Calculated properties

[PBEsol] HfW2N3 (space group P2_1/m): θD^el = 480.6 K
[LDA] LaCoC2 (space group P4/nmm): DOS within ~0.2 eV of EF = 0.278 states/eV per atom
[HSE06] In3B2As5 (space group Imm2): mean atomic volume = 21.5 A^3/atom
[PBEsol] Sn4Zr4CN (space group C2/m): avg. NN distance at the Sn site (3 neighbors) = 2.372 Å
[PBEsol+DMFT] VRhAuZn (space group I-4m2), on the lattice of TaRhAuZn: long-time d-shell moment in the paramagnet (maximum over sites) = 2.010 Bohr magnetons, largest instantaneous d-shell magnetic moment = 2.631 Bohr magnetons
[PET-OMat-S (machine-learned potential)] ZrAu7 (space group Fm-3m): arithmetic mean of the Voigt and Reuss shear moduli = 22.72 GPa, E_Hill = 64.85 GPa, single-crystal elastic constant C11 = 178.8 GPa, single-crystal elastic constant C12 = 133.7 GPa, single-crystal elastic constant C44 = 22.82 GPa, ν_VRH = 0.427
[HSE06] Cu4AlGa2BS8 (space group C2): shortest center-to-vertex distance in the B coordination polyhedron = 1.961 Å, maximum first-shell bond length around boron = 1.965 Å
[r2SCAN] TlBi2 (space group P6/mmm): DOS within ~0.2 eV of EF = 0.469 states/eV per atom, average Fermi velocity = 10.60 10⁵ m/s
[r2SCAN] MgTaO2 (space group C2/m): density = 9.875 g/cm3, mean nearest-neighbour distance = 2.106 Å, unit-cell edge length a = 4.971 Å, unit-cell parameter b = 2.868 Å, lattice parameter c = 5.837 Å, lattice angle β of the conventional cell = 106.5 degrees
[vdW-DF3-opt2] Mg4PtPd2Ag (space group R-3m): mean atomic volume = 16.2 A^3/atom
[PBEsol] SrCuF4 (space group Cmcm): calculated band gap = 0.00 eV
[PBEsol] FeIr3 (space group Pm-3m), +1.5% uniaxial strain along [110]: density = 19.47 g/cm3, mean nearest-neighbour distance = 2.664 Å, shortest center-to-vertex distance in the Ir coordination polyhedron = 2.664 Å, maximum first-shell bond length around iridium = 2.705 Å, mean ε_trans = -0.344 % [experiment: unstrained FeIr3 (chengdeite, Pm-3m): density 19.3 g/cm³ (X-ray density)]
[r2SCAN+D3(BJ)] ZrTaVMoS8 (space group Pmm2) (remark: doubtful): magnetic moment per atom = 0.09 μ_B/atom
[B3LYP] Cd4Se3Te (space group R3m): calculated band gap = 1.15 eV
[r2SCAN] MnNi2As (space group P4/mmm), -2.4% biaxial strain in the (001) plane: DOS within ~0.4 eV of EF = 0.539 states/eV per atom, spin polarisation in the vicinity of the Fermi level = -8.73 %, largest on-site spin moment = 3.573 Bohr magnetons, energy relative to the unstrained structure = 8.138 meV atom⁻¹, avg. in-plane stress (+ = tension) = -4.958 GPa
[WC] Tl3SeO4F (space group I4/mcm) (remark: doubtful): CBM effective mass = 0.76 m0